DFT results

r²SCAN run on In2AlAsSb2 (No. 156), neutral Al antisite on the Sb site (site 2 of 4), 36-atom cell finished: mean outward shift of the defect site's first shell of neighbours = -0.141 Å, largest shift of a host atom = 0.170 Å
r²SCAN run on FrK2CrO4 (francium potassium chromium oxide) (No. 121), neutral Cr vacancy, 32-atom cell finished: mean outward shift of the defect site's first shell of neighbours = 0.218 Å, largest shift of a host atom = 1.969 Å
r²SCAN run on NbReS2Te2 (No. 44), neutral Te vacancy (next to 2 Nb and 1 Re), 36-atom cell finished: mean outward shift of the defect site's first shell of neighbours = 0.109 Å, largest shift of a host atom = 0.161 Å
r²SCAN run on Hf4Co7Ge3Si3 (No. 160), neutral Co antisite on the Ge site, 34-atom cell (remark: doubtful) finished: mean outward shift of the defect site's first shell of neighbours = -0.020 Å, largest shift of a host atom = 0.155 Å
r²SCAN run on Cd5ZnS6 (Pm), neutral Cd vacancy (site 4 of 5), 24-atom cell finished: mean outward shift of the defect site's first shell of neighbours = -0.046 Å, largest shift of a host atom = 0.105 Å
r²SCAN run on Mn2FeSi (manganese iron silicide) (No. 139), neutral Mn antisite on the Fe site, 32-atom cell finished: mean outward shift of the defect site's first shell of neighbours = 0.070 Å, largest shift of a host atom = 0.078 Å
HSE run on Li5NbO5 (lithium niobium oxide) (No. 15), neutral O vacancy (site 2 of 3), 44-atom cell finished: mean outward shift of the defect site's first shell of neighbours = 0.096 Å, largest shift of a host atom = 0.166 Å
r²SCAN run on HfPd5Cu2 intermetallic (No. 12), neutral Pd antisite on the Cu site, 32-atom cell finished: mean outward shift of the defect site's first shell of neighbours = 0.029 Å, largest shift of a host atom = 0.075 Å
r²SCAN run on PbCd3S4 (lead cadmium sulfide) (No. 6), neutral Cd antisite on the Pb site, 32-atom cell finished: mean outward shift of the defect site's first shell of neighbours = -0.235 Å, largest shift of a host atom = 0.442 Å
r²SCAN run on MnNi3 (I4/mmm), neutral Ni-on-Mn antisite, 32-atom cell (remark: not the ground state) finished: mean outward shift of the defect site's first shell of neighbours = -0.037 Å, largest shift of a host atom = 0.040 Å
GGA-PBEsol run on PuIn3 (Pm-3m), neutral In-on-Pu antisite, 32-atom cell finished: mean outward shift of the defect site's first shell of neighbours = -0.002 Å, largest shift of a host atom = 0.002 Å
r²SCAN run on Z phase (NbCrN), neutral Nb vacancy, 24-atom cell finished: mean outward shift of the defect site's first shell of neighbours = 0.049 Å, largest shift of a host atom = 0.080 Å
GGA-PBEsol run on URuSn (P31m), neutral Sn vacancy, 27-atom cell finished: mean outward shift of the defect site's first shell of neighbours = -0.604 Å, largest shift of a host atom = 1.922 Å
r²SCAN run on CaPdGa11 intermetallic (No. 2), neutral Ga vacancy (7-fold site), 26-atom cell finished: mean outward shift of the defect site's first shell of neighbours = -0.437 Å, largest shift of a host atom = 1.361 Å
GGA-PBEsol run on YbCuAl2 intermetallic (No. 12), neutral Al vacancy, 36-atom cell finished: mean outward shift of the defect site's first shell of neighbours = -0.033 Å, largest shift of a host atom = 0.135 Å
r²SCAN run on Li2AgMnCl6 (lithium silver manganese chloride) (No. 1), neutral Cl vacancy (site 3 of 6), 30-atom cell finished: mean outward shift of the defect site's first shell of neighbours = 0.355 Å, largest shift of a host atom = 0.639 Å
r²SCAN run on dicopper trioxide (Cu2O3) (No. 65), neutral Cu vacancy (site 1 of 3), 30-atom cell finished: mean outward shift of the defect site's first shell of neighbours = 0.144 Å, largest shift of a host atom = 0.156 Å
r²SCAN run on HgZn2SeTe2 (P3m1), neutral Hg-on-Zn antisite (site 4 of 4), 36-atom cell finished: mean outward shift of the defect site's first shell of neighbours = 0.168 Å, largest shift of a host atom = 0.183 Å
r²SCAN run on Mg2Ga3AlO8 (R3m), neutral O vacancy (next to 1 Al and 3 Ga), 28-atom cell finished: mean outward shift of the defect site's first shell of neighbours = 0.004 Å, largest shift of a host atom = 0.100 Å
r²SCAN run on HfTiWGe6 (hafnium titanium tungsten germanide) (No. 3), neutral Hf vacancy, 36-atom cell finished: mean outward shift of the defect site's first shell of neighbours = -0.083 Å, largest shift of a host atom = 0.140 Å
GGA-PBEsol run on UBiTe (uranium bismuth telluride) (No. 129), neutral U vacancy, 24-atom cell finished: mean outward shift of the defect site's first shell of neighbours = -0.011 Å, largest shift of a host atom = 0.041 Å
r²SCAN run on ordered Hf0.5Ti0.5Ni2 (No. 216), neutral Ni vacancy, 24-atom cell finished: mean outward shift of the defect site's first shell of neighbours = -0.047 Å, largest shift of a host atom = 0.184 Å
r²SCAN run on Ga7AlAs7Sb (R3m), neutral Ga vacancy (site 2 of 7), 48-atom cell finished: mean outward shift of the defect site's first shell of neighbours = -0.359 Å, largest shift of a host atom = 0.415 Å
r²SCAN run on Sn2AsTe (No. 164), neutral Sn vacancy (next to 6 Te), 36-atom cell finished: mean outward shift of the defect site's first shell of neighbours = 0.019 Å, largest shift of a host atom = 0.198 Å